First-principles data

- chalcopyrite MgP2Si in I-42d, bromine-for-phosphorus substitution, 1/32 substitution: r2SCAN meta-GGA (remark: doubtful: a label or description may not fit the structure that was computed) average bond length at the dopant site (2 nearest neighbors) 2.684 Å
- CSi4 in I4_1/amd, arsenic-for-silicon substitution (next to 2 C), 1/40 substitution: r2SCAN meta-GGA (remark: doubtful: a label or description may not fit the structure that was computed) average bond length at the dopant site (2 nearest neighbors) 2.363 Å